DFT results

According to r²SCAN+D3(BJ), O replacing N (O_N) (site 2 of 3) in TiZr2Hf3N6 (space group P-3m1) (1/24 substitution) (remark: doubtful: it includes the strain energy of another functional's geometry) has a substitution energy of -1.18 eV.
According to r2SCAN, SnSi7 (space group Pmm2) has a cell parameter a of 3.925 angstrom, a lattice constant b of 12.97 angstrom and a length of lattice vector c of 6.819 angstrom.
According to PBEsol+DMFT, an ultrathin sheet of GeRhTe3 (space group R-3) (1L nanosheet) has a largest screened d-shell local moment in the paramagnetic phase of 0.008 μB and a largest instantaneous d-shell magnetic moment of 1.128 μB.
At the r2SCAN level, P replacing Se (P_Se) (site 1 of 2) in a sheet of ZrSe2I2 (1/12 substitution) shows a conduction band minimum below the vacuum level of 5.05 eV.